{"formula": "Sc2MgZrN", "sg": "P4/mmm", "xc": "r2SCAN meta-GGA", "field gradient Vzz (Sc) [×10²¹ V/m²]": -5.91, "field gradient's asymmetry (Sc)": 0.38, "quadrupole coupling size (Sc) [MHz]": 31.4, "highest NQR line (Sc) [MHz]": 6.64, "field gradient Vzz (Mg) [×10²¹ V/m²]": 0.15, "field gradient's asymmetry (Mg)": 0.00}
{"formula": "Pt5As2", "sg": "C2/c", "xc": "r2SCAN meta-GGA", "field gradient Vzz (As) [×10²¹ V/m²]": 4.74, "field gradient's asymmetry (As)": 0.78, "quadrupole coupling size (As) [MHz]": 35.6, "highest NQR line (As) [MHz]": 19.5}
{"formula": "Ca4LaAg5", "sg": "P4/mmm", "xc": "r2SCAN meta-GGA", "field gradient Vzz (La) [×10²¹ V/m²]": -6.80, "field gradient's asymmetry (La)": 0.00, "quadrupole coupling size (La) [MHz]": 33.9, "highest NQR line (La) [MHz]": 7.25}
{"formula": "Ti₈ZnC₄", "sg": "C2/m", "xc": "r2SCAN meta-GGA", "field gradient Vzz (Zn) [×10²¹ V/m²]": 1.30, "field gradient's asymmetry (Zn)": 0.07, "quadrupole coupling size (Zn) [MHz]": 3.84, "highest NQR line (Zn) [MHz]": 1.15}
{"formula": "InTa₄Te₈", "sg": "F4̄3m", "xc": "r²SCAN+rVV10", "field gradient Vzz (In) [×10²¹ V/m²]": 0.00, "field gradient Vzz (Ta) [×10²¹ V/m²]": 0.97, "field gradient's asymmetry (Ta)": 0.00, "quadrupole coupling size (Ta) [MHz]": 74.0, "highest NQR line (Ta) [MHz]": 15.9}
{"formula": "Yb2Ru3RhSi4", "sg": "P-4m2", "xc": "r2SCAN meta-GGA", "field gradient Vzz (Rh) [×10²¹ V/m²]": 3.69, "field gradient's asymmetry (Rh)": 0.00}
{"formula": "In₂SiSeS₂", "sg": "P1̄", "xc": "r²SCAN+rVV10", "field gradient Vzz (Si) [×10²¹ V/m²]": -2.14, "field gradient's asymmetry (Si)": 0.99, "field gradient Vzz (Se) [×10²¹ V/m²]": 21.5, "field gradient's asymmetry (Se)": 0.17}
{"formula": "La₂Ga₃Sn₃", "sg": "Pmmm", "xc": "r2SCAN meta-GGA", "field gradient Vzz (La) [×10²¹ V/m²]": 2.58, "field gradient's asymmetry (La)": 0.90, "quadrupole coupling size (La) [MHz]": 12.9, "highest NQR line (La) [MHz]": 2.52}